At the PBEsol level, a neutral native Nb interstitial in tetragonal YGe$_2$NbO$_8$ (space group I$\bar{4}$, no. 82) (relative to the pure elements, supercell of 24 atoms) shows a defect formation energy of 3.33 eV.
According to PBEsol, a neutral Na-on-Li antisite in NaLiNb2O6 (space group R3) (40-atom cell, from the pure elements) has a defect formation energy of 0.38 eV.
According to r2SCAN, neutral Co on the Pt site in trigonal CoPtNi (space group P3m1, no. 156) (relative to the pure elements, supercell of 27 atoms) (remark: doubtful: it includes the strain energy of another functional's geometry) has a defect formation energy of -0.21 eV.
At the MACE-MPA-0 (machine-learned potential) level, a neutral Fe-on-Co antisite in Fe3Co2Ni (space group P4/mmm) (24-atom cell, from the pure elements) shows a defect formation energy of 0.08 eV.
According to PBEsol, a neutral Zr-on-Mo antisite in Li2ZrMoO6 (space group R3) (40-atom cell, from the pure elements) (remark: doubtful: it includes the strain energy of another functional's geometry) has a defect formation energy of 0.43 eV.
At the PBE level, a neutral N vacancy defect in orthorhombic boron nitride (BN) (space group Fmm2, no. 42) (N-rich environment, 24 atoms per supercell) (remark: doubtful: it includes the strain energy of another functional's geometry) shows a defect formation energy of 7.69 eV.
At the PBE+rVV10L level, a neutral N vacancy defect in tetragonal scandium nitride (ScN) (space group I4/mmm, no. 139) (32-atom supercell at -3% equibiaxial strain parallel to (001), N-rich growth conditions) (remark: doubtful: it includes the strain energy of another functional's geometry) shows a defect formation energy of 3.53 eV.
According to rev-vdW-DF2, a neutral Se vacancy defect in 2H-WSSe (relative to the pure elements, supercell of 24 atoms) has a defect formation energy of 2.86 eV.
According to PET-OMat-S (machine-learned potential), neutral Zn on the Ti site in tetragonal zinc orthotitanate (Zn$_2$TiO$_4$) (space group P4$_1$22, no. 91) (relative to the pure elements, supercell of 28 atoms) has a defect formation energy of 7.91 eV.
At the PW91 level, a neutral La vacancy (site 2 of 2) in SrLa2P2Cl2 (space group Cc) (28-atom cell, from the pure elements) (remark: doubtful: it includes the strain energy of another functional's geometry) shows a defect formation energy of 3.87 eV.
According to PBEsol, a neutral native Al interstitial in rhombohedral Sc$_2$GaAlO$_6$ (space group R3, no. 146) (relative to the pure elements, supercell of 40 atoms) has a defect formation energy of 3.78 eV.
According to SevenNet-l3i5 (machine-learned potential), a neutral O vacancy defect in cubic K$_2$TaNbO$_6$ (space group Fm$\bar{3}$m, no. 225) (relative to the pure elements, supercell of 30 atoms) has a defect formation energy of 5.26 eV.
According to PET-MAD-S 1.6 (machine-learned potential), a neutral Si-on-Pt antisite in HfPtSi (space group Pnma) (24-atom cell, from the pure elements) has a defect formation energy of 2.20 eV.
At the r2SCAN+D3(BJ) level, a neutral Te vacancy (site 1 of 3) in Mo4S5Te3 (space group P3m1) (36-atom cell, from the pure elements) shows a defect formation energy of 1.91 eV.
At the SevenNet-0 (machine-learned potential) level, neutral F at an interstitial site in hexagonal zinc sulfide (Zn-rich environment, 36 atoms per supercell) shows a defect formation energy of -1.62 eV.
At the PBEsol level, a neutral Au vacancy defect (site 3 of 3) in trigonal Au$_5$CoSn$_6$ (space group P$\bar{3}$m1, no. 164) (relative to the pure elements, supercell of 36 atoms) shows a defect formation energy of 1.00 eV.
At the PBEsol level, a neutral Mo vacancy defect (site 1 of 2) in trigonal WMoN$_2$ (space group P3m1, no. 156) (relative to the pure elements, supercell of 32 atoms) shows a defect formation energy of 0.91 eV.
According to r2SCAN+rVV10+SOC, a neutral Zn vacancy in Hg2ZnTe3 (space group C2) (24-atom cell, from the pure elements) (remark: doubtful: it includes the strain energy of another functional's geometry) has a defect formation energy of 1.62 eV.
At the PET-OMAD-S (machine-learned potential) level, a neutral Ge-on-Si antisite (site 3 of 3) in SiGe (space group C2/m) (36-atom cell, Ge-rich) shows a defect formation energy of 0.02 eV.
At the PBEsol level, a neutral Ga vacancy (site 3 of 4) in Ga4AlAs5 (space group R3m) (30-atom cell, from the pure elements) shows a defect formation energy of 3.31 eV.
At the PBEsol level, a neutral Zn vacancy defect (site 3 of 3) in trigonal Cd$_3$Zn$_3$S$_5$Se (space group P3m1, no. 156) (relative to the pure elements, supercell of 36 atoms) shows a defect formation energy of 4.00 eV.
According to r2SCAN+rVV10, a neutral Se vacancy defect (next to 1 Mo and 2 Ti) in orthorhombic TiMo$_3$S$_4$Se$_4$ (space group Pmm2, no. 25) (relative to the pure elements, supercell of 24 atoms) has a defect formation energy of 1.79 eV.
At the LAK level, a neutral native Sc interstitial in monoclinic ScInSi$_2$O$_7$ (space group C2, no. 5) (relative to the pure elements, supercell of 33 atoms) (remark: doubtful: it includes the strain energy of another functional's geometry) shows a defect formation energy of 2.41 eV.
According to SevenNet-0+D3(BJ) (machine-learned potential), the neutral point defect O(i) in BaSrHf2O6 (space group Cmmm) (30 atoms per supercell, pure elements as reference) has a defect formation energy of 2.82 eV.
At the MACE-MPA-0 (machine-learned potential) level, a neutral Ge vacancy defect (next to 3 Ge and 1 Sn) in orthorhombic SnGe$_3$ (space group Fmm2, no. 42) (Sn-rich environment, 32 atoms per supercell) (remark: doubtful: a label or description may not fit the structure that was computed) shows a defect formation energy of 1.12 eV.
According to PBE, a neutral native Li interstitial in orthorhombic lithium hydrosulfide (LiHS) (space group Pmc2$_1$, no. 26) (relative to the pure elements, supercell of 24 atoms) (remark: doubtful: it includes the strain energy of another functional's geometry) has a defect formation energy of 0.78 eV.
At the PBE level, neutral Mg on the Cd site in rhombohedral MgCdSn$_2$O$_6$ (space group R3, no. 146) (relative to the pure elements, supercell of 40 atoms) shows a defect formation energy of -3.11 eV.
At the optB86b-vdW level, a neutral In interstitial in InGa3Se3S (space group P3m1) (32-atom cell, from the pure elements) (remark: doubtful: it includes the strain energy of another functional's geometry) shows a defect formation energy of 1.78 eV.
At the PBEsol level, a neutral Zn vacancy defect in orthorhombic MgZnO$_2$ (space group Cmmm, no. 65) (relative to the pure elements, supercell of 32 atoms) shows a defect formation energy of 6.02 eV.
According to PBEsol, a neutral Ba vacancy defect in rhombohedral BaAl$_2$B$_2$O$_7$ (space group R32, no. 155) (relative to the pure elements, supercell of 48 atoms) has a defect formation energy of 10.34 eV.
According to PET-OMat-S (machine-learned potential), a neutral native Cd interstitial in rhombohedral CdZnGe$_2$O$_6$ (space group R3, no. 146) (relative to the pure elements, supercell of 40 atoms) has a defect formation energy of 3.75 eV.
According to PET-OMat-S (machine-learned potential), a neutral Co-on-Ni antisite in CoNiAl2 (space group Pmma) (32-atom cell, from the pure elements) has a defect formation energy of 0.14 eV.